Q: What does LDA give for SrPbBi4O8 in Cm (on the lattice of BaSrBi4O8)?
A: The average electron effective mass is 0.48 m_0.